First-principles data

## Zn₂AsPO₇ (space group Cm)
DFT (r2SCAN) results
average volume per atom: 11.4 Å3/atom

## Ti2NiRu (space group P4/mmm)
DFT (r2SCAN) results
CIE 1976 lightness: 76
CIELAB a*: 3
CIELAB b* (+ yellow, − blue): 0.00
CIELAB chroma C*: 3